We ran ωB97M-V/SMD//B3LYP-D4 on the aqueous cleavage of the Si-N bond of the silicon oxynitride cluster model Si(OSiH3)3-NHSiH3 by HF with H3PO4 (associative reaction path, 1 M etchant as a preformed complex, 3 added explicit waters) (remark: this method missed its lab check; ωB97M-V's Si-N barriers are far below those from measured etch rates) and found that its Gibbs free energy of activation ΔG‡ at 25 °C for the greatest climb from the reactants or any previously reached minimum is 55.8 kJ mol⁻¹ and its log10 of the reaction rate per bond in 1/s from the Eyring equation at 25 °C with the preassociated etchant complex at 1 M is 3.0.
We ran r2SCAN-D4/SMD//B3LYP-D4 on the Si-O bond-breaking step in wet etching of Sn silicate by aqueous OH⁻ (cluster model SiF3-OSn(OH)3) (1 M etchant, 3 more waters treated explicitly, associative channel) (remark: this method missed its lab check; the metal has fewer neighbors than in many solids, so may react far more easily than its film; the metal may hold too few waters; forms with a further bridge, which can be much lower, were left out) and found that its Gibbs free energy of activation ΔG‡ at 25 °C for the greatest climb from the reactants or any previously reached minimum is 27.1 kJ mol⁻¹ and its log10 of the pseudo-first-order Eyring rate constant per bond in s⁻¹ at 25 °C and 1 mol/L etchant is 8.1.
When Si-Si scission by F⁻(aq) (Si model cluster: Si(SiH3)F2-SiH3) (explicit solvation by 2 further H2O, 1 mol dm⁻³ etchant, associative mechanism as an alternative to the lowest route found) is calculated with ωB97M-V/C-PCM//B3LYP-D4 (remark: this method missed its lab check; rough, as a constrained structure stands in for a saddle), the Gibbs free energy of activation ΔG‡ at 25 °C for the greatest climb from the reactants or any previously reached minimum is 58.3 kJ mol⁻¹.
We ran r2SCAN-D4/SMD//B3LYP-D4 on cleavage of the boron–nitrogen bond of B(OH)2-NHBH2, a cluster model of BN, by water in aqueous solution (pure water, 3 explicit water molecules added, associative alternative to the lowest pathway identified) (remark: this method missed its lab check; a structure keeps a stray imaginary mode) and found that its Gibbs free energy of activation ΔG‡ at 25 °C for the greatest climb from the reactants or any previously reached minimum is 92.3 kJ mol⁻¹.
When the oxidation by aqueous H2O2 of the Si–Si bond in silicon modeled as a SiH(SiH3)2–SiH3 cluster (explicit solvation by 4 extra waters, 1 molar etchant, oxidation in more than one elementary step) is calculated with LC-ωPBE-D3(BJ)/SMD//B3LYP-D4 (remark: this method missed its lab check), the Gibbs free energy of activation ΔG‡ at 25 °C for the greatest climb from the reactants or any previously reached minimum is 157.3 kJ mol⁻¹ and the log10 of the pseudo-first-order Eyring rate constant per bond in s⁻¹ at 25 °C and 1 mol/L etchant is -14.8.
We ran DLPNO-CCSD(T)/CBS//B3LYP-D4 plus ωB97M-V/SMD solvation on the aqueous cleavage of the Si-Si bond of SiH3-SiH3 (a cluster model of silicon) by NH3 (3 further explicit waters, etchant at 1 mol/L, an alternative to the lowest path found, direct path with no adduct) (remark: this method missed its lab check; rough, as a constrained structure stands in for a saddle) and found that its Gibbs free energy of activation ΔG‡ at 25 °C for the greatest climb from the reactants or any previously reached minimum is 155.9 kJ mol⁻¹.
We ran ωB97M-V/SMD//B3LYP-D4 on Si–O bond cleavage in Si(OH)2F-OSi(OH)3 (a cluster model of SiO2) by HF2⁻ in aqueous solution (1 M etchant, 2 more waters treated explicitly, associative channel) (remark: this method missed its lab check) and found that its Gibbs free energy of activation ΔG‡ at 25 °C for the greatest climb from the reactants or any previously reached minimum is 38.4 kJ mol⁻¹, its log10 of the pseudo-first-order Eyring rate constant per bond in s⁻¹ at 25 °C and 1 mol/L etchant is 6.1 and its common logarithm of the per-bond second-order rate constant k2 in L mol⁻¹ s⁻¹ (Eyring theory, 25 °C, infinite dilution) is 8.3.
We ran PBE0-D3(BJ)/SMD//B3LYP-D4 on the aqueous cleavage of the Ge-O bond of Ge(GeH3)3-OH (a cluster model of germanium) by HF2⁻ (1 M etchant, 3 more waters treated explicitly, associative channel) (remark: this method missed its lab check) and found that its Gibbs free energy of activation ΔG‡ at 25 °C for the greatest climb from the reactants or any previously reached minimum is 49.7 kJ mol⁻¹ and its log10 of the pseudo-first-order Eyring rate constant per bond in s⁻¹ at 25 °C and 1 mol/L etchant is 4.1.
We ran r2SCAN-D4/SMD//B3LYP-D4 on Ge–Si bond cleavage in GeH2(OH)-SiH3 (a cluster model of SiGe) by NH2O⁻ in aqueous solution (1 M etchant, 3 more waters treated explicitly, associative channel) (remark: this method missed its lab check; ωB97M-V's barriers for Ge and SiGe are far above those from measured etch rates) and found that its Gibbs free energy of activation ΔG‡ at 25 °C for the greatest climb from the reactants or any previously reached minimum is 85.4 kJ mol⁻¹ and its log10 of the pseudo-first-order Eyring rate constant per bond in s⁻¹ at 25 °C and 1 mol/L etchant is -2.2.
We ran r2SCAN-D4/SMD//B3LYP-D4 on Ge–Si bond cleavage in Ge(SiH3)3-SiH3 (a cluster model of SiGe) by NH2O⁻ in aqueous solution (3 more waters included explicitly, 1 mol dm⁻³ etchant, proceeds directly with no adduct) (remark: this method missed its lab check; rough, as its top isn't a saddle; ωB97M-V's barriers for Ge and SiGe are far above those from measured etch rates) and found that its Gibbs free energy of activation ΔG‡ at 25 °C for the greatest climb from the reactants or any previously reached minimum is 150.8 kJ mol⁻¹ and its log10 of the pseudo-first-order Eyring rate constant per bond in s⁻¹ at 25 °C and 1 mol/L etchant is -13.6.
We ran ωB97M-V/SMD//B3LYP-D4 on Si–O bond cleavage in SiF3-OSi(OH)3 (a cluster model of SiO2) by OH⁻ in aqueous solution (extra explicit H2O: 4, etchant: 1 M, path: second alternative to the lowest found, mechanism: associative) (remark: this method missed its lab check) and found that its Gibbs free energy of activation ΔG‡ at 25 °C for the greatest climb from the reactants or any previously reached minimum is 63.0 kJ mol⁻¹.
When HF2⁻-induced rupture of the Si–Si bond in the model SiGe cluster SiF3-Si(SiH3)(GeH3)2 in water (1 M etchant, 3 more waters treated explicitly, associative channel) is calculated with ωB97M-V/C-PCM//B3LYP-D4 (remark: this method missed its lab check; a lower path may exist), the Gibbs free energy of activation ΔG‡ at 25 °C for the greatest climb from the reactants or any previously reached minimum is 40.9 kJ mol⁻¹ and the log10 of the pseudo-first-order Eyring rate constant per bond in s⁻¹ at 25 °C and 1 mol/L etchant is 5.6.
When the cleavage of the Si–Ge bond by aqueous F⁻ in the Si(GeH3)(OH)2-GeH3 cluster model of SiGe (+1 explicit H2O, [etchant] = 1 M, associative route) is calculated with ωB97M-V/C-PCM//B3LYP-D4 (remark: this method missed its lab check; with so few waters the barrier may be far off; ωB97M-V's barriers for Ge and SiGe are far above those from measured etch rates), the Gibbs free energy of activation ΔG‡ at 25 °C for the greatest climb from the reactants or any previously reached minimum is 24.9 kJ mol⁻¹ and the log10 of the pseudo-first-order Eyring rate constant per bond in s⁻¹ at 25 °C and 1 mol/L etchant is 8.4.
We ran r2SCAN-D4/SMD//B3LYP-D4 on the aqueous cleavage of the Ge-O bond of Ge(OH)3-OSiH3 (a cluster model of SiGe's oxide) by acid hydrolysis with H3O⁺ (2 further explicit waters, etchant at 1 mol/L, an alternative to the lowest path found, associative path) (remark: this method missed its lab check; probably too high, as the hydronium must stay beside the bond) and found that its Gibbs free energy of activation ΔG‡ at 25 °C for the greatest climb from the reactants or any previously reached minimum is 57.1 kJ mol⁻¹.
When the aqueous cleavage of the Zn-O bond of Zn(OH)(H2O)2-OZn(OH)(H2O)2 (a cluster model of an oxide of In, Ga, Zn or Sn, such as IGZO or ITO) by HCl (3 further explicit waters, etchant at 1 mol/L, its parts already together, a path on which the metal first binds the new group) is calculated with ωB97M-V/SMD//B3LYP-D4 (remark: this method missed its lab check; the metal has fewer neighbors than in many solids, so may react far more easily than its film; the metal may hold too few waters; ωB97M-V's barriers on metals are below measured ones; forms with a further bridge, which can be much lower, were left out), the Gibbs free energy of activation ΔG‡ at 25 °C for the greatest climb from the reactants or any previously reached minimum is 42.2 kJ mol⁻¹ and the log10 of the reaction rate per bond in 1/s from the Eyring equation at 25 °C with the preassociated etchant complex at 1 M is 5.4.
When Si–Ge bond scission in aqueous SiH(OH)2-GeH3, a molecular model of SiGe, by H2O with the aid of H3PO4 (explicit solvation by 3 further H2O, 1 mol dm⁻³ etchant, associative mechanism as an alternative to the lowest route found) is calculated with r2SCAN-D4/SMD//B3LYP-D4 (remark: this method missed its lab check; ωB97M-V's barriers for Ge and SiGe are far above those from measured etch rates), the Gibbs free energy of activation ΔG‡ at 25 °C for the greatest climb from the reactants or any previously reached minimum is 78.6 kJ mol⁻¹.